Calculated properties

Task: estimate the r2SCAN result for ScBe$_{4}$C$_{2}$N (P-3m1).
Answer: formation energy -0.4 eV per atom

Task: estimate the r2SCAN result for Hf$_{2}$GeO$_{2}$ (P-3m1).
Answer: formation energy -2.3 eV per atom

Task: estimate the r2SCAN result for LiBe3AlO5 (P63mc).
Answer: formation energy -3.0 eV per atom

Q: What does r²SCAN+U give for RbPdCrF$_{6}$ (P4$_{2}$/mmc)?
A: The formation energy is -2.5 eV per atom.

Task: estimate the r2SCAN result for Ba$_{2}$S$_{3}$ (I4$_{1}$md).
Answer: formation energy -1.9 eV per atom

Task: estimate the r²SCAN+rVV10 result for In$_{2}$SnBr$_{6}$ (R3).
Answer: formation energy -0.9 eV per atom

Q: What does r²SCAN+U give for Sr$_{3}$MnNb$_{2}$O$_{9}$ (P321)?
A: The formation energy is -3.1 eV per atom.

Q: What does r²SCAN+D4 give for SiHF$_{3}$ (P2$_{1}$/c)?
A: The formation energy is -2.5 eV per atom.

Task: estimate the r2SCAN result for Na$_{6}$MnO$_{4}$ (P6$_{3}$mc).
Answer: formation energy -1.5 eV per atom

Q: What does r2SCAN give for Li$_{4}$Pt$_{2}$PbSi (P-4m2)?
A: The formation energy is -0.6 eV per atom.

Q: What does r2SCAN give for La$_{3}$Al (Pnma)?
A: The formation energy is -0.2 eV per atom.

Task: estimate the r2SCAN result for Mn3CoGe (P213).
Answer: formation energy -0.1 eV per atom

Task: estimate the PBE result for Tl$_{3}$SbBr$_{6}$ (P2$_{1}$/c).
Answer: formation energy -0.8 eV per atom

Task: estimate the r²SCAN+rVV10 result for Sr$_{2}$Bi$_{5}$O$_{8}$Cl$_{3}$ (P4/mmm).
Answer: formation energy -1.9 eV per atom

Q: What does r2SCAN give for Ti$_{3}$AlO (Pm-3m)?
A: The formation energy is -1.3 eV per atom.

Q: What does PBE give for Pr$_{5}$Fe$_{2}$B$_{6}$ (R-3m) (NM calculation)?
A: The formation energy is -0.4 eV per atom.